| crystal | symmetry | system | functional | remark | result |
|---|---|---|---|---|---|
| amorphous In-Ga-Zn oxide (In:Ga:Zn = 1:1:4) | - | Zn atom (bonded to 3 O; to 4 O without the defect; 1.79 Å from the defect) at an O vacancy holding one H (charge -1; as H on metal; the missing O was bonded to 1 In and 2 Zn; nearest metals Zn at 1.6 Å, Zn at 1.8 Å, In at 1.8 Å, In at 2.8 Å and Zn at 2.8 Å) | r2SCAN | such values missed their lab check; a learned potential made the glass; metals trap two of the electrons, and in HSE06 such forms are almost never as stable as charge +1 | QCC C_Q for Zn-67 15.3 MHz; η_Q 0.32 |
| SnSe2/Al2Se3 heterobilayer with polar α-In2Se3-type Al2Se3 | - | 1×1 on 1×1 cells, the polar layer strained to fit, the polar layer's dipole away from SnSe2, which lies on its sixfold side | optB86b-vdW | not checked against measurements | VBM relative to the vacuum level above -6.120 eV; E_CBM w.r.t. the vacuum above the top surface -5.380 eV |
| 2H-tungsten diselenide | P6_3/mmc | N_Se-P_Se associate, 2H polytype, at the measured lattice, charge 0, C1 symmetry, local vibrational mode: the 2nd highest of 7 | r2SCAN | - | mode kinetic energy fraction on the defect N 0.94; squared amplitude of the normalized mass-weighted eigenvector on a W atom 1.99 Å from the defect N 0.02; inclination to the c axis of the motion of the nitrogen atom in the defect 17 degrees |
| reaction N2H4* → 2 NH2* on Ru(0001) precovered with 2.9 tmm per nm² | - | 1.02 nm² cell, tmm: trimethylenemethane | RPBE//rev-vdW-DF2 | the reactant is unbound in this method, so this means little | reaction barrier measured from the adsorbed reactant 0.42 eV |